DFT results

r2SCAN+D3(BJ)-ATM gives S substituting for I (site 1 of 2) in a sheet of ZrI2 (1 in 24) a ΔE$_{sub}$ of -0.8 eV.
r2SCAN predicts that germanium substituting for gallium in GaNi$_2$Mg$_3$ (Fd-3m, no. 227) (substituted fraction x = 1/4) has a lattice parameter a of 11.41 Å, an avg. dopant–NN distance (6 neighbors) of 2.433 Å and a per-atom volume change ΔV/V$_0$ of -0.194 %.
HSE06 gives magnesium substituting for silver in VAgSrO$_4$ (P2$_1$/m, no. 11) (substituted fraction x = 1/4) (remark: doubtful: it includes the strain energy of another functional's geometry) a ΔE$_{sub}$ of -2.5 eV.
MS1 gives the (110) facet of RhTa$_4$ (I4/m, no. 87) (thickness t = 10.1 Å) (remark: doubtful: it includes the strain energy of another functional's geometry) a surface formation energy of 3.5 J/m2.
PBEsol predicts that a (001)-cut slab of ZnNaKSe$_2$ (film thickness ~8 Å, plane indexed on the ordered lattice, Te replacing the outermost Se atoms) has an electron affinity χ of 2.8 eV.
r2SCAN predicts that the (110) facet of MgGeN$_2$ (I-42d, no. 122) (thickness t = 8.3 Å) has a surface formation energy of 1.9 J/m2.
r2SCAN+rVV10 predicts that the (11-20) surface of BeZn3Se4 (R3m) (9.7 Å film) has a calculated bandgap of 2.6 eV.
MACE-MPA-0 (machine-learned potential) gives MoNb$_5$ (Cmmm, no. 65) an E$_f$ of 0.0 eV atom⁻¹.
PBEsol gives the (001) facet of PtTa (Cmcm, no. 63) (thickness t = 13.4 Å) an average DOS within approximately ±0.2 eV of the Fermi level of 0.759 states/eV per atom.
optPBE-vdW gives Cd$_2$AlGa$_6$Pd$_6$ (R-3, no. 148) (remark: doubtful) an average DOS within approximately ±0.4 eV of the Fermi level of 0.369 states/eV per atom.
r2SCAN gives titanium substituting for scandium in Ir$_2$HfSc (P4/mmm, no. 123) (substituted fraction x = 1/8) an average DOS within approximately ±0.4 eV of the Fermi level of 0.569 states/eV per atom.
PBEsol predicts that Sc4RhPt2Pd (R-3m) has an average DOS within approximately ±0.4 eV of the Fermi level of 0.622 states/eV per atom.
HSE06 gives Mg$_2$Si$_3$O$_8$ (C2/m, no. 12) a lattice parameter a of 10.01 Å, a length of lattice vector b of 5.421 Å, a unit cell dimension c of 4.576 Å, a ρ$_{calc}$ of 3.705 g/cm³, a ⟨d$_{NN}$⟩ of 1.796 Å and an angle β between the conventional lattice vectors a and c of 109.6 °.
r2SCAN gives SrNi4P2 (P42/mnm) an average DOS within approximately ±0.4 eV of the Fermi level of 0.720 states/eV per atom.
SevenNet-0 (machine-learned potential) predicts that Bi$_5$Y$_6$Te (C2/m, no. 12) has an E$_f$ of -1.0 eV atom⁻¹.
r2SCAN predicts that the neutral sulfur self-interstitial in La$_2$GeS$_5$ (Pbam, no. 55) (relative to the pure elements, supercell of 32 atoms) has a formation energy of 1.3 eV.
PET-OMAD-S (machine-learned potential) gives a neutral zinc vacancy defect in ZnSr (Pnma, no. 62) (Sr-rich environment, 32 atoms per supercell) a formation energy of 0.3 eV.
LDA+U predicts that N(O) (site 2 of 9) in triclinic US2O9 (P-1, No. 2) (2.78% N substitution) has a M$_{tot}$ per cell of 1.001 μB and a maximum spin magnetic moment on a single atom of 0.748 μB.
r2SCAN+D3(BJ) gives the (100) surface of MgTiZn (P4/nmm) (7.9 Å film) an average DOS within approximately ±0.2 eV of the Fermi level of 0.742 states/eV per atom.
PBEsol predicts that a (001)-cut slab of Ni$_2$PtCo$_3$ (~10 Å thick, outermost Co replaced by Fe) has a magnetization M of 1.4 μ_B/atom.
r2SCAN gives the (11-20) facet of AuPd$_2$Ba (R-3m, no. 166) (thickness t = 9.2 Å) an average DOS within approximately ±0.2 eV of the Fermi level of 0.349 states/eV per atom.
r2SCAN predicts that the (001) facet of LaLiGe$_2$ (Pnma, no. 62) (thickness t = 5.4 Å) has an electron affinity χ of 3.0 eV.
HISS predicts that the (10-11) facet of Mg$_2$CaP$_2$O$_8$ (P-3, no. 147) (thickness t = 3.8 Å) (remark: doubtful: it includes the strain energy of another functional's geometry) has a surface formation energy of 0.6 J/m2.
PBEsol gives V5RhPt4 (P4/mmm) an average DOS within approximately ±0.2 eV of the Fermi level of 0.777 states/eV per atom.